First-principles data

compound & space group & case & functional & longest distance from P to its first shell of neighbours [Å] & strain normal to the (001) plane [%] \\
\hline
Sr$_2$CP$_2$Cl$_2$ & C2/m, no. 12 & under biaxial strain of -1% in the (001) plane & GGA-PBE & 1.644 & 1.181 \\